{"formula": "cubic Y₂C₃", "sg": "I-43d, no. 220", "case": "uniaxial strain ε = -2% along [110]", "xc": "GGA-PBEsol", "volume [Å³ per atom]": 13}
{"formula": "tetragonal HfRuIn₅", "sg": "P4/mmm, no. 123", "xc": "PET-OMat-S (machine-learned potential)", "compression modulus [GPa]": 82}